Crystal; Space group; System; observed; Functional; Calculated bandgap energy [eV]
lithium hexafluorogermanate; R3, no. 146; -; -; TASK; 9.03
carbon diselenide; P4_2/mnm, no. 136; -; -; M08-SO; 5.16
Sc2Ge2S7; C2/m, no. 12; -; -; hybrid DFT (HSE06); 1.47
Sc4Ru2NiGa; R-3m, no. 166; -; -; vdW-DF3-opt2; 0.00
Cs2AgAuCl6; I4/mmm, no. 139; +2.4% uniaxial strain along [001]; -; B3LYP; 1.57
MgCdSe2; P4/mmm, no. 123; -; -; r2SCAN+D4; 0.00
tantalum disilicide; Cmcm, no. 63; -; TaSi2 (P6222): band gap 0 eV (a metal, no gap); hybrid DFT (HSE06); 0.00
C10H12P2O4; P-1, no. 2; -; -; DFT (r2SCAN); 3.96